## CsK2RbAu2P2 in Pm
r²SCAN+SOC results
Cs3RbAu2P2–K3RbAu2P2 mixing energy (Pm endmembers as reference): 13.61 meV atom⁻¹